Calculated properties

BN (space group F-43m), B primary knock-on atom (PKA), bonded to 4 N, 184-atom cell at 0 K, kicked about 3° off [-1-1-1], 68° from pointing at a bonded neighbour, on a line that passes 0.2 Å from the N atom 4.7 Å ahead; r2SCAN molecular dynamics (remark: not checked against measurements); excess energy of the relaxed damaged cell over the undamaged cell following a recoil of 61.6 eV: 14.18 eV
Sb2Te3, Te primary knock-on atom (PKA), tetradymite structure, bonded to 6 Sb, 140-atom cell at 0 K, at r2SCAN+rVV10's lattice, kicked about 3° off [11-20], 45° from pointing at a bonded neighbour, on a line that passes 0.2 Å from the Te atom 4.3 Å ahead, one trajectory after a recoil of 22.6 eV; HSE06 on r2SCAN geometries (remark: not checked against measurements; may depend on the cell's size, as an interstitial ended nearer an image of its vacancy); excess energy of the relaxed damaged cell over the undamaged cell: 3.47 eV
HfO2, recoiling O atom, monoclinic baddeleyite structure, axes a < b < c, β = 99°, bonded to 3 Hf, 192-atom cell at 0 K, kicked about 3° off [010], 40° from pointing at a bonded neighbour, on a line that passes 1.2 Å from the O atom 2.5 Å ahead, one trajectory after a recoil of 22.6 eV; r2SCAN meta-GGA (remark: not checked against measurements); excess energy of the relaxed damaged cell over the undamaged cell: 4.97 eV
AlAs (space group F-43m), As primary knock-on atom (PKA), bonded to 4 Al, 144-atom cell at 0 K, kicked about 3° off [100], 52° from pointing at a bonded neighbour, on a line that passes 1.9 Å from the Al atom 4.3 Å ahead, one trajectory after a recoil of 13.1 eV; PBEsol on r2SCAN geometries (remark: not checked against measurements); excess energy of the relaxed damaged cell over the undamaged cell: 4.80 eV